## ZB ZnS(110) with H2S at one per top Zn site, one in three dissociated to SH and H, etch step *Zn + *SH + HF(g) + HF(g) → *Zn-F + HF(g) + H2S(g) (HF turning SH into H2S, with a second HF as the proton's relay), periodic surface cell, 1.22 nm² in area
r²SCAN+rVV10 results
remark: the reference surface relaxed to a lower form; the saddle covers only part of the step
TS Bader partial charge on the reacting S atom: -0.19 e